DFT results

compound & symmetry & system & method & remark & harmonic frequency ω [cm^-1] \\
\hline
hydroxylated α-cristobalite SiO$_{2}$(101) (single silanols, 4.9 OH/nm²) & - & band of the bend of OH bonded to Si (mixed with the Si-O stretch of OH bonded to Si; the higher in wavenumber of 2 such; one mode per cell) at the reacting site before the step O-SiH2I* + H2O → O-SiH2(OH)* + HI (earlier: SiH2I2 binds at O-H and loses I as HI), slab model with a cell area of 1.6 nm² & PBEsol & such values missed their lab check in r2SCAN+rVV10 & 890 \\
wurtzite AlN & P63mc & B on Al's site next to Sc on Al's site, charge 0, C1 symmetry, local vibrational mode: the highest of 2, mainly a stretch of N-B, in a phonon gap & HSE06 at r²SCAN's lattice & its lab check passed, but had no case like this & 619 \\